Calculated properties

pristine TiN(100) after an uptake of 1.4 Cl atoms nm⁻², recoil ejection of TiCl from the surface, whole TiCl group kicked along the outward surface normal, 5 Ti–N bonds to the surface, group's Ti atom 2.35 Å below the topmost atom, 0.71 nm² cell, 0 K; r2SCAN molecular dynamics (remark: not checked against measurements); estimated asymptotic outward kinetic energy of TiCl for an initial recoil energy of 8.739 eV: 0.16 eV; estimated asymptotic outward kinetic energy of TiCl for an initial recoil energy of 9.398 eV: 0.79 eV; estimated asymptotic outward kinetic energy of TiCl for an initial recoil energy of 11.87 eV: 3.03 eV